Relaxed structures from a DFT study of the gas-phase ligand exchange NiH(tmeda)Cl + BH3 → NiH2(tmeda) + BH2Cl; tmeda: tetramethylethylenediamine

They can include metastable forms and fragments. Learned potentials proposed many of the starting structures.

The reactants' complex (1 B, 6 C, 1 Cl, 20 H, 2 N and 1 Ni atoms, triplet), relaxed in ωB97X-D3(BJ):
31
pbc="F F F"
Ni -0.742 -0.127 0.993
C 0.819 2.224 0.031
H 0.31 2.82 0.8
H 0.156 2.176 -0.841
H 1.762 2.725 -0.255
N 1.083 0.88 0.567
C 1.939 0.995 1.761
H 1.423 1.608 2.512
H 2.1 -0.002 2.188
H 2.903 1.47 1.504
C 1.709 -0.004 -0.435
H 2.071 -0.892 0.102
H 2.58 0.49 -0.905
C 0.702 -0.419 -1.498
H 0.319 0.468 -2.021
H 1.193 -1.053 -2.258
N -0.445 -1.126 -0.892
C -1.65 -0.985 -1.724
H -2.488 -1.496 -1.233
H -1.494 -1.425 -2.726
H -1.911 0.076 -1.827
C -0.142 -2.557 -0.713
H -0.021 -3.045 -1.698
H -0.959 -3.034 -0.158
H 0.765 -2.68 -0.114
Cl 0.114 -1.699 2.368
H -1.866 1.234 0.232
B -2.46 0.942 1.31
H -2.689 -0.291 1.262
H -1.629 1.13 2.232
H -3.454 1.597 1.436

The reactants' complex (1 B, 6 C, 1 Cl, 20 H, 2 N and 1 Ni atoms, triplet), relaxed in ωB97X-V:
31
pbc="F F F"
Ni -0.75 -0.115 0.983
C 0.821 2.229 0.027
H 0.313 2.835 0.791
H 0.163 2.185 -0.851
H 1.771 2.722 -0.256
N 1.072 0.883 0.571
C 1.931 1.006 1.764
H 1.42 1.629 2.513
H 2.092 0.011 2.2
H 2.897 1.476 1.499
C 1.706 -0.003 -0.427
H 2.068 -0.89 0.114
H 2.579 0.493 -0.896
C 0.702 -0.422 -1.494
H 0.324 0.464 -2.027
H 1.193 -1.065 -2.248
N -0.453 -1.12 -0.884
C -1.651 -0.978 -1.731
H -2.496 -1.49 -1.249
H -1.483 -1.422 -2.731
H -1.911 0.084 -1.842
C -0.157 -2.556 -0.712
H -0.037 -3.039 -1.702
H -0.978 -3.034 -0.161
H 0.751 -2.688 -0.112
Cl 0.109 -1.688 2.366
H -1.849 1.216 0.238
B -2.449 0.924 1.317
H -2.65 -0.317 1.258
H -1.599 1.101 2.228
H -3.448 1.569 1.454

An intermediate (1 B, 6 C, 1 Cl, 20 H, 2 N and 1 Ni atoms, triplet), relaxed in ωB97X-D3(BJ):
31
pbc="F F F"
Ni 0.818 0.528 0.752
C 0.727 -1.844 -1.083
H 0.012 -2.276 -0.373
H 1.733 -2.096 -0.729
H 0.563 -2.284 -2.085
N 0.589 -0.379 -1.131
C 1.589 0.175 -2.056
H 2.591 -0.114 -1.712
H 1.524 1.271 -2.045
H 1.433 -0.204 -3.083
C -0.77 0.024 -1.533
H -1.104 -0.548 -2.419
H -0.728 1.084 -1.819
C -1.756 -0.164 -0.389
H -2.778 0.099 -0.722
H -1.778 -1.221 -0.087
N -1.365 0.632 0.788
C -1.965 0.084 2.012
H -1.603 0.652 2.88
H -3.069 0.145 1.978
H -1.662 -0.963 2.139
C -1.772 2.037 0.635
H -1.329 2.465 -0.271
H -1.394 2.618 1.486
H -2.875 2.121 0.591
Cl 1.087 -1.296 2.254
H 1.029 2.019 0.313
B 2.848 -0.745 1.539
H 3.52 -0.418 2.48
H 3.255 -1.659 0.867
H 2.625 0.26 0.821
